First-principles data

## BaCuGe [P-6m2]
r2SCAN results
real permittivity ε′ at 633 nm: -7.2
imaginary dielectric function ε$_2$(633 nm): 8.8

## C$_{17}$H$_{12}$Br$_2$N$_4$O$_2$S [P-1]
r2SCAN+rVV10 results
V$_{zz}$ at the S nucleus: 18.7 ×10²¹ V/m²
electric field gradient asymmetry η at the sulfur nucleus: 0.93
magnitude of C$_Q$(S): 31.4 MHz
highest nuclear quadrupole resonance frequency of sulfur: 17.8 MHz

## SnGe$_2$O$_6$ [C2/c]
r2SCAN results
mean atoms-in-molecules (AIM) basin volume for Sn: 10.2 Å³
mean atoms-in-molecules (AIM) basin volume for Ge: 7.4 Å³
mean atoms-in-molecules (AIM) basin volume for O: 15.5 Å³

## Y$_2$ZrIr$_2$ [Immm], 193Ir Mössbauer spectrum
r2SCAN results
Ir Mössbauer isomer shift with respect to iridium metal: 2.15 mm/s